A7 elemental antimony by GGA-PBE → elastic stiffness constant C44 28.62 GPa [experimental value: C44 = 39.3 GPa (single crystal, 295 K)]
NiAs-type CrSe [P63/mmc], +5.4% shear strain between [1-100] and [0001] by HSE06 hybrid DFT (remark: not the ground state) → magnetic moment 2.00 μB per atom
SnGeO4 [I41md] by r2SCAN meta-GGA → m_e* 0.22 m0
Al2Sc4GaN7 [I4mm] by GGA-PBE → orientationally averaged effective hole mass (harmonic average) 0.356 m0